- Cu₄PdYb (space group F4̄3m), substitutional Pt impurity at the Cu site (Pt_{Cu}), on 1 of 16 sublattice sites: AM05 (remark: doubtful: it includes the strain energy of another functional's geometry) ΔE_sub -0.77 eV
- BiK₂Rb (space group P6̄m2), substitutional Sr impurity at the K site (Sr_{K}) (next to 3 Bi and 6 K), on 1 of 12 sublattice sites: r²SCAN ΔE_sub -0.24 eV
- cinnabar-phase cadmium telluride, substitutional Bi impurity at the Cd site (Bi_{Cd}), on 1 of 12 sublattice sites: MS-B86bl (remark: doubtful: it includes the strain energy of another functional's geometry) ΔE_sub 1.83 eV
- ScTe (space group P63/mmc), Br substituting for Te (site 2 of 2), 1 in 16: DFT-LDA ΔE_sub 0.45 eV
- Ba₂HgSbBi (space group Cmc2₁), substitutional S impurity at the Sb site (S_{Sb}), on 1 of 6 sublattice sites: PET-OMat-S (machine-learned potential) ΔE_sub -1.44 eV
- MoI₃ (molybdenum triiodide) (space group Pmmn), substitutional Br impurity at the I site (Br_{I}) (site 2 of 4), on 1 of 24 sublattice sites: rVV10 ΔE_sub -0.31 eV
- Sr2GeO4 (space group P21/c), Ru substituting for Ge, 1 in 4: SCAN+rVV10 (remark: doubtful: it includes the strain energy of another functional's geometry) ΔE_sub 4.10 eV
- MgAgSb (space group I-4c2), Au substituting for Ag (9-fold site), 1 in 8: HSE ΔE_sub -0.39 eV
- ZrScTe (space group P4/nmm), substitutional Hf impurity at the Sc site (Hf_{Sc}), on 1 of 8 sublattice sites: r2SCAN+SOC (remark: doubtful: it includes the strain energy of another functional's geometry) ΔE_sub 1.16 eV
- Sn₂As₂Se₅ (space group P3̄m1), substitutional S impurity at the Se site (S_{Se}) (next to 3 As), on 1 of 20 sublattice sites: DFT-LDA (remark: doubtful: it includes the strain energy of another functional's geometry) ΔE_sub 0.09 eV
- Sc3PtAu2In3 (space group P31m), Cd substituting for Au, 1 in 6: HSE ΔE_sub 1.27 eV
- BiY₂O₂ (space group I4/mmm), substitutional In impurity at the Bi site (In_{Bi}), on 1 of 5 sublattice sites: GGA-PBEsol ΔE_sub 1.19 eV
- FeSi-type RuSi (space group P213), Te substituting for Ru, 1 in 16: AM05 (remark: doubtful: it includes the strain energy of another functional's geometry) ΔE_sub 5.11 eV
- Ni₂PdCo (space group P6̄m2), substitutional Fe impurity at the Pd site (Fe_{Pd}), on 1 of 9 sublattice sites: r2SCAN+rVV10 (remark: doubtful: it includes the strain energy of another functional's geometry) ΔE_sub -0.63 eV
- chalcopyrite copper aluminum telluride, substitutional Na impurity at the Al site (Na_{Al}), on 1 of 8 sublattice sites: vdW-DF3-opt2 (remark: doubtful: it includes the strain energy of another functional's geometry) ΔE_sub 0.76 eV
- ZnAg₂AsS₄ (space group I4̄), substitutional Ge impurity at the As site (Ge_{As}), on 1 of 4 sublattice sites: DFT-LDA (remark: doubtful: it includes the strain energy of another functional's geometry) ΔE_sub -1.45 eV
- Al₄CuPdSc₂ (space group Amm2), substitutional Zr impurity at the Sc site (Zr_{Sc}) (next to 10 Al and 3 Cu), on 1 of 8 sublattice sites: PET-OMat-S (machine-learned potential) ΔE_sub 0.09 eV
- α-Y₂NCl₃, substitutional Br impurity at the Cl site (Br_{Cl}) (3-fold site), on 1 of 12 sublattice sites: mBEEF (remark: doubtful: it includes the strain energy of another functional's geometry) ΔE_sub 0.70 eV
- TaHfC₂ (space group R3̄m), substitutional W impurity at the Ta site (W_{Ta}), on 1 of 7 sublattice sites: rev-vdW-DF2 ΔE_sub 1.59 eV
- Ge₃N₄ (germanium(IV) nitride) (space group I4₁/amd), substitutional Zn impurity at the Ge site (Zn_{Ge}) (4-fold site), on 1 of 12 sublattice sites: r²SCAN ΔE_sub 3.04 eV
- CeCo4B4-type Rh₄YB₄, substitutional C impurity at the B site (C_{B}), on 1 of 16 sublattice sites: N12 (remark: doubtful: it includes the strain energy of another functional's geometry) ΔE_sub 1.91 eV
- 2H-TaSe2 (space group P63/mmc), Sb substituting for Ta, 1 in 8: rev-vdW-DF2 ΔE_sub 3.53 eV
- TaHf₂S₄Se₂ (space group P3̄m1), substitutional As impurity at the S site (As_{S}) (site 2 of 2), on 1 of 16 sublattice sites: r2SCAN+rVV10+SOC (remark: doubtful: it includes the strain energy of another functional's geometry) ΔE_sub 2.69 eV
- Si2C (space group I41/amd), Ge substituting for C, 1 in 10: DFT-LDA ΔE_sub 0.65 eV